## monoclinic Zn$_2$InAl$_2$GaO$_8$ (Cm, no. 8)
PBEsol+D3(BJ) results
remark: doubtful: it includes the strain energy of another functional's geometry
alloy formation enthalpy from the Cm parent compounds Zn$_2$InAl$_3$O$_8$ and Zn$_2$InGa$_3$O$_8$: 16.04 meV atom⁻¹